DFT results

Ir [Fm-3m], free-standing 0.77 nm thick (100) film, 4 atomic layers, with 6.7 F atoms/nm² adsorbed in an ordered layer on the top face, 300 K, current along [001]
functional: RPBE on rescaled r²SCAN geometries
remark: not checked against measurements
width-normalized ballistic conductance at ΔEF = -0.2 eV: 15.3 G₀/nm
width-normalized ballistic conductance at ΔEF = -0.1 eV: 15.2 G₀/nm
width-normalized ballistic conductance at ΔEF = +0.1 eV: 14.5 G₀/nm
width-normalized ballistic conductance at ΔEF = +0.2 eV: 13.3 G₀/nm